Computed values

| formula | symmetry | system | functional | remark | result |
|---|---|---|---|---|---|
| orthorhombic scandium rhodium boride Sc₂RhB₆ | Pbam | - | r2SCAN | - | shear modulus 182 GPa; Young's modulus 428 GPa; Poisson ratio 0.18; density 4.98 g/cm³; hydrostatic bulk modulus 220 GPa; universal anisotropy index 0.13 |
| monoclinic yttrium plutonium chloride YPuCl₆ | C2 | - | r2SCAN+rVV10 | - | formation energy -2.54 eV per atom |
| monoclinic copper palladium fluoride Cu₂PdF₈ | P2₁/c | - | r2SCAN+U | - | mean Bader charge (Cu) 1.47 e; mean Bader charge (Pd) 1.91 e; mean Bader charge (F) -0.61 e |
| trigonal cesium thallium cobalt fluoride Cs₃TlCo₂F₈ | P3̄m1 | - | r2SCAN+U | - | electron mass (in the ab plane) 7.3 m_e; electron mass (along c) 11 m_e |
| triclinic thallium silver manganese chloride TlAg₂MnCl₆ | P1 | - | r2SCAN+U+rVV10 | - | formation energy -0.98 eV per atom |
| cubic yttrium osmium germanide Y₃Os₄Ge₁₃ | Pm3̄n | - | r2SCAN | metallic, and in good metals electrons carry most of the heat | bulk over shear modulus 1.75; longitudinal sound speed 5.03 km/s; transverse sound speed 2.86 km/s; mean sound speed 3.18 km/s; Debye temperature 359 K; minimum lattice thermal conductivity 0.86 W/(m K) |
| orthorhombic Ge1 La1 Sb1 | Cmcm | - | r2SCAN+rVV10 | - | field gradient Vzz (La) -3.86 ×10²¹ V/m²; field gradient's asymmetry (La) 0.51; quadrupole coupling size (La) 19.2 MHz; highest NQR line (La) 4.01 MHz; field gradient Vzz (Ge) -9.98 ×10²¹ V/m²; field gradient's asymmetry (Ge) 0.18 |
| Sr3LaCr2Mo2O12 | Pm | - | r2SCAN+U | - | magnetic moment 0.15 μB per atom |
| monoclinic C1 Cr2 Ge2 Zr2 | C2/m | - | r2SCAN | - | volume 15.2 Å³ per atom |
| rhombohedral La3 Mg2 O14 Sb3 | R3̄m | - | r2SCAN | - | electrons per atom (filled shells, La 5d) 1.1; band centre from the valence band top (filled shells, La 5d) -1.86 eV; electrons per atom (filled shells, La 4f) 0.2; band centre from the valence band top (filled shells, La 4f) -0.87 eV; electrons per atom (filled shells, Sb 5s) 0.7; band centre from the valence band top (filled shells, Sb 5s) -7.49 eV |
| rhombohedral rubidium thallium nickel fluoride Rb₂TlNiF₆ | R3̄ | - | r2SCAN+U | - | electrons per atom (filled shells, Ni 3d) 8.1; band centre from the valence band top (filled shells, Ni 3d) -2.88 eV; electrons per atom (filled shells, F 2p) 5.7; band centre from the valence band top (filled shells, F 2p) -3.90 eV |
| CsBeH3 | C2/m | - | r2SCAN | - | formation energy -0.32 eV per atom |
| orthorhombic strontium cobalt germanide SrCoGe₂ | Cmcm | - | r2SCAN | - | resistivity times mean free path along worst axis 43.4 ×10⁻¹⁶ Ω m² |
| Sc11Nb3O24 | P1 | - | r2SCAN | - | gap slope with pressure -2.0 meV/GPa; calculated gap slope with log volume 0.36 eV; calculated least direct gap slope with log volume 0.45 eV; hydrostatic bulk modulus 182 GPa |
| triclinic Ge2 H2 Na2 O8 Sn1 | P1̄ | 119Sn Mössbauer spectrum | r2SCAN | - | mean isomer shift against CaSnO3 or SnO2 0.02 mm/s |
| monoclinic sodium zirconium selenide Na₂ZrSe₃ | C2/m | - | r2SCAN + SOC | - | valence split off energy 0.41 eV; valence spin splitting 0.00 meV; valence spin splitting coefficient α 0.00 eV Å; conduction spin splitting 0.00 meV; conduction spin splitting coefficient α 0.00 eV Å |